First-principles data

compound & space group & case & method & mean density of states in a window of roughly ±0.2 eV centred on E$_F$ [states/eV per atom] \\
\hline
TiTa4Mo5 & P4/mmm & (110) surface, 9.0 Å film & DFT-r2SCAN & 0.888 \\
tetragonal CeCoGe$_3$(100) surface & I4mm & thickness t = 4.3 Å & DFT-r2SCAN & 1.162 \\